First-principles data

Within N12-SX, a sheet of Hf2Zr3Se10 (space group C2/m, No. 12) (2 layers) is found to have a calculated electronic band gap of 1.17 eV. Rb2CuAuI6 (space group I4/mmm) was studied in PBE0, where its calculated electronic band gap equals 2.06 eV. HfPd8Al2 (space group Immm, No. 71) was studied in HSE, where its calculated electronic band gap equals 0.00 eV. A (11-20) film of Mn2FeCo (about 7 Å thick, with Ni for the outermost Mn) was studied in HSE, where its calculated electronic band gap equals 0.00 eV.